At the r²SCAN on HSE06 geometries level, N on O's site next to Zr on Hf's site in monoclinic HfO2 (P21/c) (charge 0, spin 1/2, on the O site with 3 Hf at a mean 2.08 Å, about C1 symmetry, nucleus: O with 3 Hf at 2.05 to 2.13 Å, 2.79 Å from the atom with the most spin) (remark: this charge is never the stable one; the sign means little, as η is near 1) shows a ¹⁷O quadrupolar coupling constant CQ of -0.45 MHz.

At the HSE06-D3(BJ)//r²SCAN+rVV10 with a ωB97M-V cluster correction level, the etch step (*O)SiF3 + HCl(g) → *OH + SiClF3(g) (HCl breaking the last Si-O back bond; once the site has reacted with 2 HF) on (101) α-cristobalite SiO2 bearing 4.9 NH2 groups per nm² (simulation box with 1.63 nm² in-plane area) (remark: r2SCAN+rVV10 missed its lab check on barriers; a higher saddle may lie on the way; the surface is metastable, as it has a lower form) shows a TS energy relative to isolated reactants of 1.04 eV and a ΔE‡_rev (adsorbed products → TS) of 0.76 eV.

According to RPBE at r²SCAN's lattice, silicon-site sulfur (S_{Si}) in 4H-carborundum (4H polytype, charge -2, C1 symmetry, atom: the defect's S, with 2 C as neighbours) has an ωE (stiffest axis, all other atoms clamped) of 344 cm^-1.

At the HSE06 level, La on Zn's site in MgZnO2 (Pmc21) (an ordered alloy) (remark: a further charge may be stable; this method missed its lab check) shows a highest stable charge q of 1 e and a q_min (lowest stable charge state) of 0.00 e.

At the r2SCAN level, an In atom (bonded to 6 O; 3.71 Å from the defect) at an O vacancy holding one H (charge -1; as H on metal; the missing O was bonded to 2 In, 1 Ga and 1 Zn; nearest metals Zn at 2.0 Å, In at 2.2 Å, In at 2.3 Å, Ga at 2.5 Å and Ga at 3.3 Å) in amorphous phase of In-Ga-Zn-O with 4:1:1 cation stoichiometry (remark: not checked against measurements; a learned potential made the glass; it may ionize in a larger cell; metals trap two of the electrons, and in HSE06 such forms are almost never as stable as charge +1; without the cell's charged background, about 0.2 eV higher per unit of positive charge; with the core hole its sign may differ) shows an In 1s binding energy shift in the initial-state approximation, relative to the In mean in the pristine film of -0.16 eV and an initial-state In 1s core-level shift (CLS) from the same atom's binding energy in the pristine structure of 0.00 eV.

At the r²SCAN on HSE06 geometries level, the yttrium-hafnium pair (Y_{Zr}–Hf_{Zr}) in monoclinic zirconium(IV) oxide (P2_1/c, No. 14) (charge +1, spin 1, about C1 symmetry, nucleus: O with 2 Zr at 2.18 to 2.20 Å and 1 Y at 2.37 Å, with the most spin) shows a ¹⁷O quadrupolar coupling constant CQ of -12.6 MHz and a spin-up minus spin-down electron count in the atom's Voronoi cell of 0.712 electrons.

According to HSE06, indium-site gadolinium (Gd_{In}) in indium monoarsenide (charge-neutral) has a shortest Gd–As distance around Gd (×4) of 2.77 Å and a force constant k of the Gd–As stretch (4 nearest As atoms) of 6.1 eV/Å².

At the B3LYP-D4/C-PCM with no outer waters level, the neutral complex [Ce(C10H12N2O8)(H2O)2] in water (distorted dodecahedral, singlet, ligand bound by 2 amine N and 4 carboxyl O; ligand, in any protonation state: ethylenediaminetetraacetate) shows a shortest cerium–carboxyl oxygen bond length of 2.263 Å, a longest Ce–O(carboxyl) bond length of 2.285 Å, a shortest Ce–amine N bond distance of 2.682 Å, a longest bond length from Ce to the ligand's amine N of 2.693 Å, a shortest Ce–OH2 bond length of 2.527 Å and a Ce–H2O bond length (max) of 2.532 Å.

According to optB86b-vdW on r²SCAN geometries, dissolved Bi in copper dialuminide (I4/mcm, No. 140) (chemical potentials bounded by the elemental phases or spontaneous vacancy formation, competing compounds not considered) (remark: the same calculation in r2SCAN missed its lab check; this route is in doubt) has an equilibrium activation energy for diffusion by the Al vacancy mechanism, relative to its most stable site (Cu-rich limit) of 1.54 eV and a Q (V_Al mechanism, equilibrium, Al-rich, from the most stable site) of 1.78 eV.

According to r2SCAN, an O atom (neighbours Ga at 1.82 Å (which has 4 O), In at 2.12 Å (6 O), In at 2.15 Å (6 O)) in amorphous In-Ga-O with In:Ga = 1:2 (defect-free quenched configuration #6) (remark: not checked against measurements; a learned potential made the glass) has an O 1s binding energy shift in the initial-state approximation, relative to the O mean in the pristine film of -0.61 eV.

At the HSE06 on r²SCAN geometries level, an O atom (bonded to 3 Ga; 2.59 Å from the defect) at interstitial H (charge -1; as a hydroxyl; nearest metals Ga at 2.4 Å, In at 2.7 Å, Ga at 3.0 Å, Ga at 3.3 Å and Ga at 3.4 Å) in amorphous In-Ga-Zn oxide (In:Ga:Zn = 1:4:1) (remark: such values missed their lab check; a learned potential made the glass; metals trap two of the electrons, and in HSE06 such forms are almost never as stable as charge +1; includes a lasting rearrangement of the glass) shows a nuclear quadrupole coupling constant C_Q of ¹⁷O of 6.34 MHz.

At the r²SCAN-D4//ωB97X-D3(BJ) level, the reactant complex of the gas-phase protolysis MoCl4F + HF → MoCl3F2 + HCl (doublet) (remark: not checked against measurements) shows a relative enthalpy ΔH at 298 K (isolated reactants taken as zero) of -24.4 kJ mol⁻¹.

At the r2SCAN level, the beryllium-manganese pair (Be_{i}–Mn_{Ga}) in gallium mononitride (most favourable atomic arrangement for each defect charge) (remark: the pair may not be bound; one charge would lose its carrier to a band; not checked against measurements) shows a triple donor level (3+/2+) above Ev of -0.01 eV, a pressure derivative of the (+3/+2) level position above the valence-band maximum of 1 meV/GPa and a pressure coefficient of the energy separation from the (+3/+2) level up to the CBM of 35 meV/GPa.

According to r²SCAN on HSE06 geometries, the copper-zinc pair (Cu_{i}–Zn_{Al}) in α-aluminum(III) oxide (charge +1, spin 1/2, about C1 symmetry, nucleus: O with 4 Al at 1.93 to 2.08 Å and 1 Cu at 1.96 Å, 1.96 Å from the atom with the most spin) has a ¹⁷O quadrupolar coupling constant CQ of 2.35 MHz and a spin-up minus spin-down electron count in the atom's Voronoi cell of 0.090 electrons.

At the optB88-vdW//rev-vdW-DF2 level, bond cleavage in N2H4* yielding NH2NH* and H* on the (211) facet of Ir after preadsorption of 1.6 C5H4Et per nm² (slab area 1.82 × 10⁻¹⁴ cm² per cell) (remark: the same calculation in rev-vdW-DF2 missed its lab check on clean surfaces' barriers; the clean surface's cell may differ in width) shows a transition-state energy relative to that on the clean surface, both referenced to the gas phase of 0.33 eV.

At the r²SCAN + T-matrix and Boltzmann transport level, silicon-site cobalt (Co_{Si}) in zinc-blende GeSi (modeled as ordered, uncharged defects at 1E20/cm³, 1 unpaired e⁻ each) (remark: this method missed its lab check; leaves out scattering by the defect's spin or reorientation; rough, as its electronic state depends on the k-points; the real, disordered material conducts heat much less well) shows an average phonon-defect scattering rate at 0.5 THz of 0.19 ns⁻¹, an average phonon-defect scattering rate at 1 THz of 4.7 ns⁻¹, an average phonon-defect scattering rate at 1.5 THz of 80 ns⁻¹, an average phonon-defect scattering rate at 2 THz of 220 ns⁻¹, an average phonon-defect scattering rate at 3 THz of 100 ns⁻¹ and an average phonon-defect scattering rate at 4 THz of 82 ns⁻¹.